{"compound": "PbInN", "space_group": "P4/nmm", "method": "hybrid DFT (HSE06)", "calculated band gap [eV]": 0.00}